Calculated properties

* reaction AlH(CH3)2* → AlH(CH3)* + CH3* on Al/Ni-terminated NiAl(110) precovered with 7.5 Cl per nm², 0.94 nm² cell: rev-vdW-DF2 (remark: this method missed its lab check on clean surfaces' barriers; the layer rearranges into a higher form than its reference, and a lower one may exist) transition-state energy relative to the adsorbed reactant 0.36 eV
* wurtzite Al0.67Sc0.33N(0001) capacitor with short-circuited Mo(110) electrodes, 8 cation planes thick, ordered alloy with zigzag chains of the rarer cation, bcc Mo strained to fit the film, abrupt single-domain model, polarized from bottom to top, with one N vacancy in the layer of cation plane 6 from the bottom, one per 83 Å², neutral cell: PBEsol on r2SCAN+rVV10 geometries (remark: not checked against measurements) uncorrected vacancy formation energy referenced to N2 at 0 K 4.17 eV
* Rh(CH2CHCH2)(CO)2 adsorbed on silicon-terminated RhSi(011) with the MnP structure (lattice axes b < a < c) and a precoverage of 7.6 Cl per nm², 1.58 nm² cell: r2SCAN+rVV10//rev-vdW-DF2 (remark: a rough estimate, and no saddle) energy cost of forcing the molecule through the layer, with respect to the gas 0.25 eV
* polar o-phase (Pca21) HfO2 (111) film with 6 layers of metal ions and vacuum on both sides, polar axis c, with 1 × (OH⁻ added on the positive face and H⁺ added on the negative face), doped with 2 Gd for Hf and 1 O vacancy per 45 Å² cell, dopants in the outermost cation layer at the polarization's positive face: one-shot HSE06 on r2SCAN+rVV10 orbitals and geometries (remark: not checked against measurements; includes a lasting rearrangement of the host; sensitive to the arrangement of H; the k-mesh can miss a band edge; 4f levels left out) surface ionization energy at the positive end of the polarization 6.70 eV, ionisation energy at the polarisation's negative face 7.06 eV, E_vac − E_CBM at the positive polar face 0.89 eV, electron affinity of the negative polar surface 1.25 eV, calculated band-gap energy (counting any surface states) 5.81 eV
* bare, unpassivated (110) GaAs, surface Ga atom (bonded to 3 As, and to O of the adsorbate; 0.5 Å below the adsorbate-free surface's top heavy atom) beside intact adsorbed H2O2, coverage 0.74 per nm²: HSE06 ΔSCF on r2SCAN+rVV10 geometries (remark: its lab check passed, but had no case like this; at best metastable, as a reacted form is lower) Ga 2p3/2 binding energy shift relative to the substrate peak 0.22 eV
* dangling bond of N3≡Ga• type near the SiO2 interface with both polar faces of Al0.25Ga0.75N, 0.6 Å into the Al0.25Ga0.75N from interface 1, the metal face, (0001), of Al0.25Ga0.75N against SiO2, total charge 0, reaction: among the atoms of Ga-H + HF, a step that breaks Ga-H and F-H and forms Al-F and H-H: r2SCAN+rVV10 (remark: one path at one site in one model; a more direct path may be much lower; an end point may not be fully relaxed; the path dips below its start; not checked against measurements) Ea (forward) 0.10 eV
* fluorine substituting for oxygen in amorphous gallium zinc oxide with Ga:Zn = 2:1, at an O site originally bonded to Ga at 1.83 Å, Ga at 1.84 Å, Zn at 2.02 Å: r²SCAN (remark: a learned potential made the glass; not checked against measurements; one site in one model) Fermi level, counted upwards from the conduction band minimum, at which the ion takes two electrons and parts into a neutral O vacancy and a distant ion (charge +1) 0.41 eV
* amorphous indium gallium zinc oxide with an atomic ratio of In:Ga:Zn = 2:1:2, hydroxyl's O at interstitial H (charge +1): r2SCAN ΔSCF (remark: a learned potential made the glass; some sites aren't minima in HSE06; some sites include a lasting rearrangement of the glass) 1σ of the O 1s CLS (N = 28 sites) 0.38 eV
* uncovered (111) face of iridium, Ga atom (in C2H5Ga; bonded to C, and to 3 Ir of the surface) of reacted GaEt3 (split into C2H5Ga (on Ir) and 2 × C2H5 (on Ir)), coverage 0.98 per nm²: r2SCAN ΔSCF on r2SCAN+rVV10 geometries (remark: its lab check passed, but had no case like this; its calibration, in a metal, may not carry over; other products may be lower) Ga 2p3/2 core-level binding energy relative to EF (calibrated against one experimental peak) 1116.06 eV
* hydroxylated α-Al2O3(0001), with 5.1 terminal OH and 5.1 bridging OH per nm², etch step *Al + *OH + HBr(g) → *Al-Br + H2O(g) (HBr turning OH into H2O), 1.37 nm² cell: rev-vdW-DF2//r2SCAN+rVV10 (remark: not checked against measurements; a barrierless path may exist; a higher saddle may lie on the way; other bonds change too; the saddle covers only a later part of the step; the saddle covers only part of the step) activation energy of the reverse reaction starting from the adsorbed products 0.12 eV
* O interstitial near the interface between HfO2/SiO2 and Si0.75Ge0.25(001) strained to Si, 0.0 Å into the Si0.75Ge0.25 from interface 1, the upper (001) face of Si0.75Ge0.25 against SiO2, bonded to 2 Si at charge 0, bonded to 2 Si at charge -2: r²SCAN (remark: one site in one model; one charge is only metastable; its rebonding leaves an atom further out short of a bond; not converged with the cell's size; the same calculation in HSE06 missed its lab check) thermodynamic charge transition level ε(-1/-2) referenced to the Si0.75Ge0.25 valence band maximum 0.77 eV
* InGaZnO4 in a low-density amorphous state at 5.24 g/cm³, nearest metal to an H on metal at an O vacancy holding one H (charge -1; with two electrons trapped on metals): r2SCAN ΔSCF (remark: not checked against measurements; a learned potential made the glass; some sites may ionize in a larger cell; most sites are probably less stable than at charge +1) 1σ of the Zn 2p CLS (N = 12 sites with Zn as that atom) 0.34 eV
* rutile GeO2 (P42/mnm), Pt on Ge's site, charge +1, spin 1/2, about D2h symmetry, nucleus: Ge with 6 O at 1.85 to 1.92 Å, 3.48 Å from the atom with the most spin, mean of 4 alike: PBEsol on HSE06 geometries (remark: the isotropic part lacks core polarization) isotropic ⁷³Ge hyperfine constant 1.71 MHz, ⁷³Ge anisotropic hf coupling A_aniso (A∥ = A_iso + 2A_aniso) -0.02 MHz
* otherwise clean (110)-oriented InSb surface, reaction Cl* + H* → HCl(g) (recombinative desorption) at two top atoms that face each other across a trough (In-Cl and Sb-H), 1.80 nm² cell: ωB97M-V//r2SCAN+rVV10 (remark: not checked against measurements) reaction energy including product desorption 0.80 eV, reaction energy with products still adsorbed 0.39 eV, desorption energy of the volatile product 0.41 eV
* niobium interstitial in hydrogenated SiCN glass, 39 at.% hydrogen, charge +1, Fermi level at mid-gap, mean over cells' lowest sites: r²SCAN (remark: not checked against measurements; the glass is a bond-switching model) heat of solution relative to bulk Nb 2.61 eV, solution energy relative to an isolated Nb atom -3.81 eV
* GaSb(110) (clean surface), etch step *SbH + HCl(g) → Cl (on 1 Ga) + *SbH-H (HCl splitting its H-Cl bond; once the site has reacted with 1 HCl), 1.58 nm² cell: transition-state theory on HSE06-D3(BJ)//r2SCAN+rVV10 (remark: not checked against measurements) common logarithm of the rate in s⁻¹ per empty site for crossing the barrier from the gas at 1 Torr and 250 °C 1.9, common logarithm of the rate in s⁻¹ per empty site for crossing the barrier from the gas at 1 Torr and 600 °C 2.5, log10 of the elementary-step rate constant in s⁻¹ from the adsorbed state at T = 25 °C 0.1, log10 of the elementary-step rate constant in s⁻¹ from the adsorbed state at T = 250 °C 5.7, log10 of the elementary-step rate constant in s⁻¹ from the adsorbed state at T = 600 °C 8.8